[optPBE-vdW] BiSeI (space group P6_3mc): hole mass (harmonic mean over directions) = 1.247 m_e, shear modulus (Hill average) = 9.50 GPa, Young's modulus (Hill average) = 24.31 GPa, elastic constant C11 = 46.30 GPa, elastic constant C12 = 17.50 GPa, elastic constant C13 = 8.61 GPa
[MS-B86bl] IrNbSi (space group F-43m) (remark: doubtful): hole mass (harmonic mean over directions) = 0.400 m_e